## InGaZnO₄ in the amorphous phase, O atom (neighbours Ga at 1.83 Å (which has 4 O), Zn at 1.97 Å (4 O), Zn at 2.04 Å (4 O), In at 2.41 Å (5 O); 2.52 Å from the defect) at interstitial H (charge -1; as H on metal; nearest metals In at 1.9 Å, Zn at 2.1 Å, Ga at 2.1 Å, Zn at 2.3 Å and In at 3.1 Å)
HSE06 ΔSCF on r2SCAN geometries results
remark: not checked against measurements; a learned potential made the glass; usually not the lowest form at this charge; without the cell's charged background, about 0.2 eV higher per unit of positive charge
O 1s core-level shift (CLS) from the mean O binding energy in the pristine film: 0.13 eV